Compound; Symmetry; Case; Method; Remark; Result
O vacancy with one H inside, in amorphous GaZnO (cation ratio Ga:Zn = 1:2); -; Ga–H configuration (1.60 Å), 2.73 Å between H and the closest O, charge state q = 0; r2SCAN; a learned potential made the glass; QTAIM charge of H -0.44 e
slab model of the monoclinic ZrO2 (010) surface (P21/c, free-standing, 6 cation layers); -; with 1 adsorbed NH3 per face in a 27 Å² surface unit cell; r2SCAN on r2SCAN+rVV10 geometries; "not checked against measurements; sensitive to the arrangement of H"; vacuum-level difference ΔE_vac between the two sides (absolute value) 0.00 eV
layered hexagonal (held flat) ZnO with Mg on 66.7% of the cation sites; -; clamped to the wurtzite phase's (0001) plane at +1% biaxial strain, one quasi-random Mg32Zn16O48 cell; r2SCAN+rVV10; -; "mean atomic charge of Mg from Bader analysis 1.74 e; mean atomic charge of Zn from Bader analysis 1.29 e; mean atomic charge of O from Bader analysis -1.59 e"
PtHg4; Im-3m; r2SCAN structure; r2SCAN; -; ⟨vF⟩ 7.39 ×10⁵ m/s
S-for-Si substitution at the (113) twin interface in TiSi2 with the C54 structure; -; substituting on the most open Si site, one solute atom per 0.72 nm², with a the shortest axis and c the longest; r2SCAN; not checked against measurements; segregation energy relative to a substitutional site in bulk TiSi2 (negative = favorable segregation) -0.31 eV
bixbyite indium sesquioxide; -; Co_i, at the global minimum of its migration energy profile; HSE06; "a rival form or path lies close; not checked against measurements"; "relaxation volume (charge state +2, electron reservoir at the VBM) 7.7 Å³; trace of the relaxation volume tensor for q = +2, EF at the CBM 19.6 Å³"
Al_Hf–V_O complex at the 180° (010) domain wall in orthorhombic Pca2_1 HfO2; -; sign change of the tetragonal order parameter at a locally Pbca wall, polar sheets in register, charge +1 defect at (x, y, z) = (0, 0, 0) and (-0.25, -0.25, -0.25) of the nonpolar parent cell, 3-fold O site, one such defect every 53 Å² of wall; r2SCAN+rVV10; "not checked against measurements; the defect partly reverses its neighbours; the defect changes its form as the wall passes; uncorrected for its images' field, which can attract the wall"; absolute difference in defect energy between the two domains 0.240 eV
hafnium orthosilicate (HfSiO4); I4_1/amd; Al_i; DD-RSH-CAM; "a lower state may be missing; this method missed its lab check"; "trap level Et − Ev (+3/+1) 5.98 eV; trap depth Ec − Et (+3/+1) 2.88 eV"
bare Mo(110) surface; -; "bis(ethylcyclopentadienyl)ruthenium adsorbed on a full inhibitor layer of trimethoxy(propyl)silane (bound by Si(nPr)(OMe)3 → SiC5H13O2* + CH2O* + ½ H2; 2.0 per nm²), less one molecule per cell,, supercell area 1.54 nm², p_gas = 10 Pa"; transition-state theory on optB88-vdW//r2SCAN+rVV10; "not checked against measurements; with estimated vibrations"; log10 of the equilibrium site occupancy (fraction of sites) by the intact molecule at 250 °C, neglecting reactions 0.0
the gas-phase reaction Al(CH3CH(CH2)CH3)2(MeCp) → Al(CH3CH(CH2)CH3)(CH3CHCH2)(MeCp) + CH3; -; -; a collision-limit estimate on ωB97M-V//PBE0-D3(BJ) with Lindemann falloff; not checked against measurements; log10 of an upper bound on the rate constant in s⁻¹ at 300 °C, in 100 Pa of N2 -11.6
gas-phase reaction Ni(C2H4)(CO)3 → Ni(C2H4)(CO)2 + CO; -; -; ωB97M(2)//PBE0-D3(BJ); this method missed its lab check; bond dissociation enthalpy (BDE) at 298 K 111.2 kJ/mol
(2×1) Ge(100) with one hydrogen atom chemisorbed on each atom of the surface dimers; -; etch step (*Ge)2(*GeH)GeF + HF(g) + HF(g) → (*Ge)2GeF2 + *GeH2 + HF(g) (HF breaking the Ge-Ge dimer bond, with a second HF as the proton's relay), cell area 1.28 nm²; HSE06-D3(BJ)//r2SCAN+rVV10; "r2SCAN+rVV10 missed its lab check on barriers; a higher saddle may lie on the way"; "barrier height ΔE‡ above the adsorbed pre-reaction complex 1.73 eV; ΔETS vs. isolated reactants 0.87 eV; reverse barrier height measured from the adsorbed product state 1.76 eV"
Sn on the Al site at the Σ3 (112)[1-10] symmetric tilt grain boundary of CsCl-type NiAl; -; 1.24 solutes per nm² of boundary; r2SCAN + Landauer transport; "this method missed its lab check on pure metals' clean boundaries; may not be converged"; "increase in resistance-area product over the clean boundary 0.021 fΩ m²; RA product 0.312 fΩ m²; average electron reflection coefficient 24.6 %; Landauer conductance divided by cross-sectional area 0.7895 ×10¹⁵ S/m²"
W-for-Ru substitution in amorphous Ru50Zr50; -; site-averaged; PBEsol on r2SCAN geometries; "the same calculation in r2SCAN missed its lab check; a learned potential made the glass; some hops differ from the host atom's; sites were chosen for an easy hop of the host's atom"; excess activation energy of vacancy-mediated hopping over Ru's own (hop barrier difference less vacancy binding) 0.61 eV
Mn single atom + 2 V_Se (adjacent, both top layer) in free-standing 1H-WSe2 monolayer; -; as adsorbed, incident from above, supercell with 79 atoms in the sheet; HSE06+rVV10 on r2SCAN+rVV10 geometries; -; "top filled electronic level, measured from the vacuum level on the side where the atom sits -5.36 eV; LUMO level, with the atom-side vacuum level as zero -3.86 eV"
a-Al2O3 with a surface OH coverage of 7.2 per nm²; -; "reaction O-H* + MoCp2H2 → O-MoH2(C5H5)* + CpH (MoCp2H2 = bis(cyclopentadienyl)dihydridomolybdenum) at a full inhibitor layer of (dimethylamino)trimethylsilane (bound by SiMe3(NMe2) + H* → SiC3H9* + C2H7N; 2.7 per nm²), supercell area 1.11 nm², p_gas = 10 Pa"; transition-state theory on rev-vdW-DF2//r2SCAN+rVV10; "not checked against measurements; from a constrained structure, not a true saddle; one patch of a glass that a learned potential made; the final products' energy is unknown; the slab has a lower form; with estimated vibrations"; "lg(r_net / s⁻¹) per site, competing pathways excluded, T = 150 °C -47.2; lg(r_net / s⁻¹) per site, competing pathways excluded, T = 250 °C -38.3; lg(r_net / s⁻¹) per site, competing pathways excluded, T = 350 °C -32.3"
gaseous bis(1-dimethylamino-2-propoxo)nickel (Ni(dmap)2); -; Ni atom (bonded to 2 O and 2 N), one molecule in free space; r2SCAN ΔSCF on r2SCAN+rVV10 geometries; "its lab check passed, but lacked some of these elements; functionals disagree widely; less sure for a transition metal in a compound"; "nickel 2p3/2 core-electron binding energy shift (ΔCEBE) from Ni bonded to 4 C in gaseous Ni(CO)4 -2.78 eV; initial-state contribution to the Ni 2p3/2 core-level shift relative to Ni bonded to 4 C in gas-phase Ni(CO)4 -3.62 eV; Ni 2p3/2 core-level shift minus its initial-state part, relative to Ni bonded to 4 C in gas-phase Ni(CO)4 0.84 eV"
monoclinic hafnium dioxide; -; (F_i + H_i) complex, charge 0, C1 symmetry, local vibrational mode: the highest of 2, mainly a stretch of O-H; r2SCAN; the neighbours' giving way would lower it by roughly 2%; "v = 0 → 1 transition wavenumber in this mode's one-dimensional anharmonic potential 3405 cm-1; anharmonic v = 0 → 2 transition wavenumber 6610 cm-1; anharmonically corrected fundamental band position after H-to-D exchange 2516 cm-1; frequency ratio r = ω_H/ωD including anharmonicity 1.354; relative frequency shift due to anharmonicity Δν_anh/ν_harm -5.4 %"
wurtzite-structure GaN with 41.7% of its cation sites occupied by Y; -; zero stress, one Ga28Y20N48 special quasirandom structure (SQS); r2SCAN+rVV10; -; "ECN of Ga 3.9; average length of bonds to Ga 1.981 Å; ECN of Y 4.0; average length of bonds to Y 2.236 Å; ECN of N 3.6; average length of bonds to N 2.048 Å"
gas-phase dissociative ionization e⁻ + 4-CF3C6H4NH2 → C6H6N (SMILES Nc1cc[c]cc1) + CF3⁺ + 2 e⁻; -; parent molecule: 4-(trifluoromethyl)aniline; ωB97M-V//ωB97X-D3(BJ); -; thermochemical reaction threshold ΔE(0 K) 13.86 eV
the gas-phase reaction In(MeCp) → In + MeCp; -; -; a collision-limit estimate on r2SCAN-D4//PBE0-D3(BJ); "not checked against measurements; spin-orbit coupling is treated only roughly"; "upper bound on log10(k∞/s⁻¹) at 200 °C -15.0; upper bound on log10(k∞/s⁻¹) at 300 °C -9.5; upper bound on log10(k∞/s⁻¹) at 400 °C -5.6"
gaseous Ga(dmae)3; -; dmae: 2-dimethylaminoethoxo; PBE0-D3(BJ); -; "shortest Ga-O distance, centre to ligand 1.828 Å; longest Ga–O coordination distance at the Ga center 1.850 Å; shortest Ga-N distance, centre to ligand 2.165 Å; longest Ga–N coordination distance at the Ga center 4.161 Å; central Ga atomic charge from intrinsic atomic orbitals 1.06 e; atoms-in-molecules (AIM) charge of the central Ga atom 1.91 e"
an isolated pair of neutral Zn and Tl atoms; -; lowest electronic state found, relative to the separate atoms; scalar-relativistic PBE0; not checked against measurements; "interatomic potential energy U(r) at r = 0.35 Å 8459.0 eV; interatomic potential energy U(r) at r = 0.4 Å 5802.5 eV; interatomic potential energy U(r) at r = 0.45 Å 4105.4 eV; interatomic potential energy U(r) at r = 0.5 Å 2948.0 eV; interatomic potential energy U(r) at r = 0.6 Å 1552.7 eV; interatomic potential energy U(r) at r = 0.7 Å 869.3 eV"
aluminium (Al); Fm-3m; Ti-B pair (Ti on Al's site and interstitial B), 108-site cell, d_pair = 4.46 Å, 1 host neighbor in common, CN(B–Al) = 6; r2SCAN; "not checked against measurements; the interaction reaches far, so further shells and periodic images may matter; may not be converged with the k-mesh"; E_bind (> 0 attractive, < 0 repulsive) 0.112 eV